AlN(0001) with F:Al(top) = 3:4 after 6.0 HF per nm² have adsorbed, lateral cell area of 1.00 nm² by r2SCAN+rVV10 (remark: a rebuilt layer, which a real surface needn't reach; from a provisional projection; the polar slab has an unscreened field) -> mean ICOHP of the intact back bonds to F, N before the modification (lifted surface Al bonded to 2 F of the added atoms) -5.48 eV, mean ICOHP of the intact back bonds to F, N after the modification (lifted surface Al bonded to 2 F of the added atoms) -4.80 eV